Computed values

According to r2SCAN+rVV10, In2GaTe3 in P-3m1 has a density ρ of 5.55 g/cm3, an energy above the convex hull of competing phases of 15 meV/atom and an atomization energy per atom of 3.06 eV per atom.